Calculated properties

Formula  Space group  Method  ΔEg (G₀W₀ − HSE06) [eV]
Hg1 Mg1 S4 Zn2  I-42m  derived from G0W0 from HSE06  0.61
Cd2 Hg1 Mg1 S4  I-42m  derived from G0W0 from HSE06  0.57
Bi1 Ga1 Se3  P2_1/m  derived from G0W0 from HSE06  0.30
Ag1 Al2 Na1 Se4  I-4  derived from G0W0 from HSE06  0.72